carbon diselenide (CSe2) (Cmce), under an applied pressure of 2 GPa by r2SCAN+rVV10 (remark: doubtful: it includes the strain energy of another functional's geometry) => enthalpy relative to the P42/mnm phase -35.91 meV per atom